| crystal | space group | functional | volume [Å³ per atom] |
|---|---|---|---|
| Cs$_2$WSe$_4$ | Pnma, #62 | r2SCAN+rVV10 | 36.1 |